{"formula": "gaseous BI2⁺", "case": "singlet, cation of: boron diiodide", "xc": "ωB97X-D3(BJ)", "B partial atomic charge (Hirshfeld) [e]": 0.20, "Hirshfeld (stockholder) charge of each I atom [e]": 0.40}
{"formula": "gaseous BF3(py)⁺", "case": "doublet, in loosely held pieces, cation of: trifluoro(pyridine)boron", "xc": "ωB97X-D3(BJ)", "B partial atomic charge (Hirshfeld) [e]": 0.44, "min. signed Hirshfeld charge on one F atom [e]": -0.14, "highest q_Hirshfeld among the F atoms [e]": -0.11, "Hirshfeld spin population on the B atom": 0.00, "lowest Hirshfeld spin population on a single F atom": 0.00, "maximum Hirshfeld spin population on a single F atom": 0.01}
{"formula": "gaseous B(OMe)2⁻", "case": "singlet, anion of: dimethoxoboron", "xc": "ωB97X-D3(BJ)", "B partial atomic charge (Hirshfeld) [e]": -0.30, "net charge of each methoxo ligand from Hirshfeld analysis [e]": -0.35}
{"formula": "gaseous BCl2(NH3)⁺", "case": "singlet, cation of: amminedichloroboron", "xc": "ωB97X-D3(BJ)", "B partial atomic charge (Hirshfeld) [e]": 0.26, "Hirshfeld (stockholder) charge of each Cl atom [e]": 0.07, "Hirshfeld charge on the NH3 ligand [e]": 0.60}